First-principles data

Calculations on cubic Rb2S (+2.25% [001] uniaxial strain, lateral dimensions fixed) with DFT-PBEsol (remark: doubtful) yield a hole eff. mass (directional harmonic avg.) of 2.488 m_0.